DFT (PBEsol) predicts that a (110)-oriented surface of Ba3LaIn4 in P4/mmm has an E_vac − EF of 3.02 eV.
r²SCAN+rVV10 gives RbAgSn3 in I4mm a formation energy of -0.17 eV per atom.
r2SCAN meta-GGA gives NbMoN in P4/nmm an incompressibility of 304 GPa.
r²SCAN+rVV10 gives Tb2In3Sn3 in Pmmm (remark: 4f levels left out) a calculated bandgap energy of 0.00 eV.
r²SCAN+rVV10 predicts that a (100)-oriented surface of Na2AgSb in Cmcm (remark: about 0.6 eV more on a face of like energy) has a semilocal electron affinity χ = E_vac − EC of 2.05 eV and an ionization energy (IE) calculated with a semilocal XC functional of 2.88 eV.
r²SCAN for the defects, against the other code's G0W0 band edges predicts that BaCa2In6O12 in P-6 has a p-type pinning level above the G0W0 valence band edge of 1.67 eV and an n-type pinning energy below the G0W0 conduction band minimum of 1.33 eV.
r²SCAN+rVV10 predicts that CrGe3S8F48 in C2/m has a shear modulus G of 6 GPa and a Young modulus of 16 GPa.
r2SCAN meta-GGA gives a (001)-oriented surface of La2SnTe in C2/c an E_vac − EF of 3.57 eV.